DFT results

We ran r2SCAN meta-GGA on KO₅RbSi₂ [P2₁/c, monoclinic] and found that its energy above hull is 0.0 meV/atom, its cohesive energy is 5.53 eV/atom and its density is 2.97 g/cm³.